{"compound": "diamond (carbon)", "system": "Cd_C, charge -2, no free-carrier scattering, 1e20 defects/cm³", "method": "PBEsol (partly with r²SCAN force constants) + T-matrix and Boltzmann transport", "remark": "the same calculation in r2SCAN missed its lab check on dopants that give free carriers; from a small supercell, whose images affect the defect strongly", "lattice thermal conductivity κL at 200 K [W/m-K]": 640, "lattice thermal conductivity κL at 400 K [W/m-K]": 432, "lattice thermal conductivity κL at 600 K [W/m-K]": 387}
{"compound": "isolated neutral Mo–W atom pair", "system": "lowest electronic state found, relative to the separate atoms", "method": "scalar-relativistic Hartree-Fock", "remark": "not checked against measurements; lacks spin-orbit coupling, which matters here", "E_int at R = 1.1 Å [eV]": 133.8, "E_int at R = 1.2 Å [eV]": 81.26, "E_int at R = 1.3 Å [eV]": 49.33, "E_int at R = 1.4 Å [eV]": 30.01, "E_int at R = 1.5 Å [eV]": 18.55, "E_int at R = 1.6 Å [eV]": 11.70}
{"compound": "O vacancy with added H near the amorphous Al2O3/amorphous InGaZn4O7 interface", "system": "2.2 Å into the amorphous InGaZn4O7 from interface 1", "method": "HSE06 hybrid DFT", "remark": "one site in one model; the passivant doesn't stay bonded at the defect; not checked against measurements", "H binding energy at fixed charge state q = +1 (free-atom reference, positive = bound) [eV]": 3.35, "H binding energy with EF at the conduction band edge of a-InGaZn4O7 (free-atom reference, positive = bound) [eV]": 2.51}
{"compound": "amorphous In-Ga-Zn oxide (In:Ga:Zn = 3:1:1)", "system": "H atom (neighbours Zn at 1.68 Å (which has 3 O), In at 1.94 Å (5 O); nearest O at 2.19 and 2.50 Å) at interstitial H (charge -1; as H on metal; nearest metals Zn at 1.7 Å, In at 1.9 Å, Zn at 2.5 Å, Ga at 3.0 Å and In at 3.1 Å)", "method": "LAK on r²SCAN geometries", "remark": "such values missed their lab check, which had only other elements; a learned potential made the glass; usually not the lowest form at this charge; the sign means little, as η is near 1", "²H quadrupole coupling C_Q (eQV_zz/h) [MHz]": -0.037, "electric field gradient asymmetry parameter": 1}
{"compound": "bare RuAl(110)", "system": "C atom (in C12H13Ru; bonded to H and 2 C, and to Ru of the surface; one of 2 alike) of reacted (benzene)(1,3-cyclohexadiene)ruthenium (split into C12H13Ru (on Al and Ru) and H (on Ru)), coverage 1.00 per nm²", "method": "r²SCAN on r²SCAN+rVV10 geometries", "remark": "other products may be lower", "atoms-in-molecules (AIM) charge on C in the ground state [e]": -0.10, "C Bader charge (core-hole state, incl. hole charge) [e]": -1.21, "increase in the adsorbate's Bader electron population with the core hole (an overestimate of the charge transfer)": 0.88, "highest minus lowest initial-state C 1s core-level shift (CLS) among like atoms [eV]": 0.11}
{"compound": "reactant complex of the gas-phase oxidative addition Ir(C2H4)Cp + CH3CH2I → Ir(C2H4)(C2H5)CpI", "system": "singlet", "method": "ωB97X-D3(BJ)", "C-I bond length (bond that breaks during the reaction) [Å]": 2.14, "C–I Mayer BO (bond cleaved in the reaction)": 0.97, "Ir–C separation for the bond created by the reaction [Å]": 3.75, "Mayer bond order (MBO) of the Ir–C bond created during the reaction": 0.00, "Ir–I separation for the bond created by the reaction [Å]": 2.56, "Mayer bond order (MBO) of the Ir–I bond created during the reaction": 0.63}
{"compound": "C2H6 adsorbed on bare Si(100), with buckled dimers (p(2×2))", "system": "coverage 0.85 per nm², intact", "method": "r²SCAN+rVV10", "minimum non-bonding separation of adsorbate H from surface Si [Å]": 2.68, "maximum change in C–H bond length upon adsorption [Å]": 0.007, "largest change in C–C bond distance upon adsorption [Å]": -0.001}
{"compound": "first intermediate (INT1) of H3PO4-promoted hydrolytic Si–N scission in the SiN_x model cluster SiF3-NH2 in water", "system": "3 further explicit waters, etchant at 1 mol/L, associative path; at this point: adduct", "method": "ωB97M-V/SMD//B3LYP-D4", "Wiberg bond index of the Si–N bond to the leaving group": 0.74, "IAO charge on the central Si atom [e]": 2.00, "IAO partial charge of the leaving nitrogen atom [e]": -1.00, "Si-O WBO (newly formed bond)": 0.56}
{"compound": "oxygen interstitial defect in amorphous In-Ga-Zn oxide of metal composition In:Ga:Zn = 10:1:1", "system": "at a site where it rests at charge 0 as a peroxide ion, with O bonded to Ga at 1.87 Å, In at 2.24 Å, and O bonded to In at 2.21 Å, In at 2.30 Å", "method": "r2SCAN meta-GGA", "remark": "a learned potential made the glass; not checked against measurements, and a related check on crystals missed; the RPA puts such levels lower in energy; one site in one model", "transition level ε(-2/0) measured down from the CBM [eV]": 0.20}
{"compound": "densified amorphous SiO2", "method": "r²SCAN on r²SCAN+rVV10 cells", "remark": "the glass is a bond-switching model", "static dielectric constant": 4.32, "electronic dielectric constant": 2.33}
{"compound": "the gas-phase dissociative ionization e⁻ + NHMe → CH3⁺ + NH + 2 e⁻", "system": "parent molecule: methylaminyl radical", "method": "ωB97M-V//ωB97X-D3(BJ)", "remark": "not checked against measurements", "thermochemical threshold at 0 K [eV]": 13.09}
{"compound": "InGaZnO4 in a low-density amorphous state at 5.53 g/cm³", "system": "O atom (bonded to 3 In; 1.82 Å from the defect) at an O vacancy holding two H (charge +2; as one H on metal and a hydroxyl; the missing O was bonded to 3 In and 1 Ga; nearest metals Ga at 1.9 Å, In at 2.3 Å, In at 2.4 Å, In at 2.6 Å and In at 3.5 Å)", "method": "HSE06 on r²SCAN geometries", "remark": "such values missed their lab check; a learned potential made the glass; includes a lasting rearrangement of the glass; the sign means little, as η is near 1", "C_Q (e²qQ/h) of ¹⁷O [MHz]": 3.94}
{"compound": "HF2⁻-mediated Ta–O bond scission in the Ta2O5 model cluster TaO(OH)2-OTaO(OH)2 in water", "system": "3 further explicit waters, etchant at 1 mol/L, a path on which the metal first binds the new group", "method": "ωB97M-V/SMD//B3LYP-D4", "remark": "this method missed its lab check; no saddle was found, so a constrained structure stands in for it; includes the metal's uptake of water; the metal may hold too few waters; forms with a further bridge, which can be much lower, were left out", "ΔEel(separated reactants → TS4, Ta–O scission) [kJ mol⁻¹]": -155.0}
{"compound": "baddeleyite-type hafnium(IV) oxide", "system": "Ca_Hf, net spin 0 μB at charge 0 and 1 μB at charge -1, in a metastable form at charge -1", "method": "DD-r²SCAN", "remark": "one charge is never the lowest (negative U); one vibration describes it poorly; from an extrapolated curve; such values missed their lab check", "electron–phonon coupling strength (Huang–Rhys factor) in charge state 0, from the geometry of charge state -1": 38}
{"compound": "reaction TiNF* + H* → TiN* + HF* on N/Ti-terminated TiN(100)", "method": "harmonic transition-state theory on optB88-vdW//rev-vdW-DF2", "remark": "the same calculation in rev-vdW-DF2 missed its lab check on barriers; freeing the products takes more than this barrier; a reactant or product has no intact minimum", "log10 of the forward rate constant in site⁻¹ s⁻¹ at 200 °C and unit coverages": -9.7, "log10 of the forward rate constant in site⁻¹ s⁻¹ at 300 °C and unit coverages": -5.8, "log10 of the forward rate constant in site⁻¹ s⁻¹ at 400 °C and unit coverages": -3.0}
{"compound": "N dangling bond (backed by two Si and one Ga) with added H near the interface of Si3N4 on the polar faces of GaN", "system": "1.4 Å into the amorphous Si3N4 from interface 1, the Ga face, (0001), of GaN against Si3N4", "method": "HSE06 hybrid DFT", "remark": "one site in one model", "total spin moment in charge state 0 [Bohr magnetons]": 0.00}
{"compound": "C-type yttrium sesquioxide", "system": "Mo_i", "method": "r²SCAN with HSE06 band edges", "remark": "a lower state may be missing; a further charge may be stable", "highest stable charge state [e]": 6, "lowest value of q among the stable charge states [e]": 0.00}
{"compound": "aluminium", "space_group": "Fm-3m", "system": "(301) face, unreconstructed, vicinal to (100)", "measured": "Al (Fm-3m): work function = 4.2 eV (approximate)", "method": "RPBE on rescaled PBEsol geometries", "remark": "not checked against measurements", "electron work function [eV]": 4.15}
{"compound": "Ta(NMe2)5 adsorbed on bare MgO(100)", "system": "coverage 0.71 per nm², intact", "method": "rev-vdW-DF2//r²SCAN+rVV10", "remark": "not checked against measurements", "E_ads (negative for stable adsorption) [eV]": -0.71}
{"compound": "hydrogen interstitial defect in amorphous In-Ga-Zn oxide of metal composition In:Ga:Zn = 4:1:1", "system": "charge -1, as a hydroxyl whose O is bonded to Ga at 1.84 Å, In at 2.20 Å, with the next O 2.26 Å from H", "method": "r2SCAN meta-GGA", "remark": "a learned potential made the glass; this method's wavenumbers just missed their lab check", "ω(O-H), harmonic stretch [1/cm]": 3703, "d(O–H) [Å]": 0.967, "q_Bader(H) [e]": 0.60}
{"compound": "the reaction Al(CH3)2Cl* → Al(CH3)Cl* + CH3* on Al/Ni-terminated NiAl(110)", "method": "harmonic transition-state theory on optB88-vdW//rev-vdW-DF2", "remark": "the same calculation in rev-vdW-DF2 missed its lab check on barriers", "log10 kf(200 °C) in s⁻¹": 9.5, "log10 kf(300 °C) in s⁻¹": 10.0, "log10 kf(400 °C) in s⁻¹": 10.4, "log10 of the reverse reaction rate per site in s⁻¹ at unit coverages and 300 °C": 11.8, "log10 of the reactive sticking probability at 300 °C": 0.0}
{"compound": "reaction Nb(N(CH3)2)5(g) + 2 SiCl4(g) + 3/2 H2(g) → NbSi2(s) + 5 HCN(g) + 5 CH4(g) + 8 HCl(g)", "method": "CCSD(T) with measured sublimation enthalpies and rev-vdW-DF2's formation energy of the solid", "ΔH_rxn(298 K) [eV]": 8.28}
{"compound": "bare Cu(111)", "system": "reaction Ru(EtCp)2 → C14H17Ru* + H* (by C-H scission; Ru(EtCp)2 = bis(ethylcyclopentadienyl)ruthenium), 0.88 nm² cell", "method": "r²SCAN+rVV10", "remark": "crowded by its periodic images", "Bader partial charge on the reacting Cu atom in the transition-state structure [e]": 0.20, "Bader partial charge on the reacting C atom in the transition-state structure [e]": -0.31, "Bader partial charge on the reacting H atom in the transition-state structure [e]": -0.09}
{"compound": "H adatom on Mo(110) already carrying 2.3 C6H6 species/nm²", "system": "1.75 nm² cell", "method": "rev-vdW-DF2", "remark": "this method missed its lab check on clean surfaces; the clean surface's cell may differ in width", "weakening of adsorption relative to the clean surface (positive if weaker) [eV]": 0.02}